First-principles data

| Crystal | Symmetry | System | expt. | Method | Remark | γ_surf [J/m^2] |
|---|---|---|---|---|---|---|
| Li4Ti5O12 | C2/c | (010) surface | - | r2SCAN | - | 1.05 |
| Zr2Ge3 | Pmmn | (001) surface | - | r2SCAN | - | 1.13 |
| Sc3Rh2Au2 | No. 139 | (001) surface | - | r2SCAN | - | 1.25 |
| GdIn23As8Se24 | No. 8 | (110) surface | - | r²SCAN+rVV10 | - | 0.51 |
| Ti3Ta2Re4Pd | No. 123 | (100) surface | - | r2SCAN | - | 3.10 |
| NiAl5O9 | No. 9 | (10-1) surface | - | r²SCAN+U | may be polar | 1.83 |
| KLi8Ba15Sc8Si16 | P1 | (001) surface | - | r²SCAN+rVV10 | - | 0.43 |
| Zr2W3Re | No. 166 | (21-31) surface | - | LDA | - | 3.37 |
| Sr3Sc4O9 | No. 146 | (01-15) surface | - | r2SCAN | - | 1.28 |
| NaAlGe2P4 | Pc | (010) surface | - | r2SCAN | - | 0.44 |
| Ag24Cd7O32 | I23 | (110) surface | - | r2SCAN | - | 0.96 |
| Ba2SrFe2TiO8 | P4/mmm | (100) surface | - | r²SCAN+U | - | 1.08 |
| WNi2P4 | P-6m2 | (10-13) surface, no spin | - | r2SCAN | - | 1.16 |
| fluorite-type CoSi2 | Fm-3m | (111) surface, no spin | - | PBEsol | - | 1.70 |
| LiAlTeSe | No. 33 | (110) surface | - | r²SCAN+rVV10 | - | 0.53 |
| YAl3C3 | Pbca | (001) surface | - | r2SCAN | may be polar | 1.96 |
| Zr5InB8Sb | No. 156 | (0001) surface | - | r²SCAN+rVV10 | - | 0.43 |
| LiNbO2 | No. 194 | (0001) surface, another cut | - | r2SCAN | may be polar | 2.28 |
| CaRh3Ga2 | No. 191 | (10-10) surface | - | r2SCAN | - | 1.57 |
| MnCo8 | No. 139 | (301) surface | - | r2SCAN | - | 2.38 |
| SrCuInS3 | Cmcm | (023) surface | - | r²SCAN+rVV10 | - | 0.68 |
| Ti2TaO2N | No. 152 | (10-11) surface | - | r2SCAN | - | 2.14 |
| MnFeSi2 | No. 4 | (102) surface | - | r2SCAN | - | 1.86 |
| Cs8PdI6 | No. 139 | (111) surface | - | r²SCAN+rVV10 | - | 0.22 |
| SiC | No. 166 | (01-15) surface | SiC (phase not stated): mean surface energy 2.8 J/m² (ceramic) | r2SCAN | - | 3.18 |
| B20 RhSi | P213 | (110) surface | - | r2SCAN | - | 1.63 |
| W2MoSn | No. 129 | (001) surface | - | r2SCAN | - | 0.34 |
| PaIrSi | No. 216 | (100) surface | - | r2SCAN | - | 1.29 |
| NbTcOsAl | No. 216 | (111) surface | - | r2SCAN | - | 3.02 |
| BiTe2 | No. 164 | (12-31) surface | - | r²SCAN+rVV10 | perhaps lowered by a distortion | 0.28 |
| Hf7V9Si8 | No. 99 | (221) surface | - | r2SCAN | - | 2.39 |
| CsPa3O8 | No. 166 | (0001) surface | - | r²SCAN+rVV10 | may be polar | 1.70 |